Computed values

| Formula | Symmetry | Case | Method | Result |
|---|---|---|---|---|
| orthorhombic MoHfN$_{2}$ | No. 62 | (010) surface plane, 6.0 Å film | r2SCAN+SOC | DOS near E$_{F}$ (about ±0.2 eV) 0.392 states/eV per atom |
| monoclinic Ni$_{2}$Zr$_{3}$Si$_{4}$ | No. 12 | neutral vacant Zr site (VZr) (12-fold site), 27-atom cell | DFT (r2SCAN) | average displacement of first-nearest-neighbor atoms away from the defect site 0.003 Å; max. displacement of host atoms 0.204 Å |
| orthorhombic CdCu$_{2}$SiSe$_{2}$Te$_{2}$ | No. 42 | Cu-site Ag (AgCu), 10% Ag | DFT-PBEsol | calculated HOMO-LUMO gap 0.188 eV |
| tetragonal Ga$_{2}$ZnMn | No. 123 | Zn-site Cu (CuZn), 1 in 8 | DFT (r2SCAN) | lattice constant a 3.909 Å; c-axis lattice parameter 3.815 Å; doped-site bond distance d$_{avg}$, averaged over the 12 nearest neighbours 2.713 Å; change in average atomic volume -0.953 % |